Computed values

## Ca2 Mg1 O3 [P-3m1]
rev-vdW-DF2 results
conduction-band effective mass: 0.68 m_e

## La2 N3 O1 Ta1 [Immm]
DFT-HSE06 results
remark: doubtful
conduction-band effective mass: 0.29 m_e

## ordered Hf0.8Ti0.2S0.2Se1.8 [Cm]
r2SCAN+rVV10 results
remark: doubtful
conduction-band effective mass: 0.62 m_e

## ordered Ba0.75Ca0.25Te0.5Se0.5 [Cmmm]
HLE17 results
remark: doubtful
conduction-band effective mass: 0.49 m_e

## Hg1 In3 P3 S3 Zn2 [Cm]
DFT-r2SCAN results
conduction-band effective mass: 0.12 m_e

## Mg2Sn2GeO8 [C2]
DFT-HSE06 results
conduction-band effective mass: 0.32 m_e

## B1 K2 Li1 P2 [C2/m]
SOGGA results
conduction-band effective mass: 0.71 m_e

## RbSc2F7 [Cmmm]
DFT-HSE06 results
conduction-band effective mass: 2.31 m_e

## SrCaTi2O6 [I-42m]
mBEEF results
conduction-band effective mass: 0.81 m_e

## Rb2Al2Se3S [P1]
DFT-r2SCAN results
conduction-band effective mass: 0.29 m_e

## Cu2 Mg1 S2 Se2 Si1 [Fmm2]
PBEsol+U results
conduction-band effective mass: 0.20 m_e

## Cl1 Hf1 S2 Tl1 [P21/m]
DFT-PBEsol results
remark: doubtful
conduction-band effective mass: 0.76 m_e

## Bi1 O7 Sb1 Si2 [C2]
DFT-PBEsol results
conduction-band effective mass: 0.69 m_e

## ordered Cs0.25Rb0.75PbBr3 [Im-3m]
SCAN results
conduction-band effective mass: 0.22 m_e

## high tridymite (silicon dioxide)
DFT-PBEsol results
conduction-band effective mass: 0.59 m_e
lab value: SiO2 (amorphous): electron mass 0.5 m_e (film, tunnelling effective mass, thermally grown thin oxide, Fowler-Nordheim tunnelling)

## As2Se3 (arsenic(III) selenide) [P-3m1], nanosheet, 2 layers
MS1 results
conduction-band effective mass: 0.10 m_e